DFT results

Within r2SCAN+rVV10, the reaction Ti-O + H2O → Ti-OH + H-O of one molecule with one Ti-O bond in amorphous TiSi2O6 (at one 2.18 Å bond picked for a low transition state and for a low product, with the attacked Ti bonded to 6 O, and the leaving O to 3 Ti at angles of 92° and 98° to the bond, before the molecule comes) (remark: a learned potential made the glass) is found to have a Bader charge of the attacked Ti of 2.30 e and a Bader charge of the leaving O of -1.17 e.
Within r2SCAN+rVV10, the reaction Ti-O + H2O → Ti-OH + H-O of one molecule with one Ti-O bond in SrTiO3 (amorphous) (at one 1.8 Å bond picked for a low transition state, with the attacked Ti bonded to 5 O, and the leaving O to 1 Ti and 3 Sr at angles of 100°, 100° and 106° to the bond, with the molecule beside it, before it reacts) (remark: a learned potential made the glass; other bonds change too) is found to have a Bader charge of the attacked Ti of 2.23 e, a Bader charge of the leaving O of -1.29 e, a Bader charge of the molecule's O of -1.38 e and a Bader charge of the transferred H of 0.64 e.
The reaction Ti-O + H2 → Ti-H + H-O of one molecule with one Ti-O bond in TiO2 (amorphous) (molecule still intact beside one typical 1.92 Å bond, original first shell of the target Ti: 6 O, of the leaving O: 3 Ti at 97° and 155° to the bond) was studied in r2SCAN+rVV10 (remark: a learned potential made the glass; other bonds change too), where its Bader charge of the attacked Ti equals 2.30 e, its Bader charge of the leaving O equals -1.18 e, its Bader charge of the molecule's attacking H equals 0.06 e and its Bader charge of the transferred H equals -0.06 e.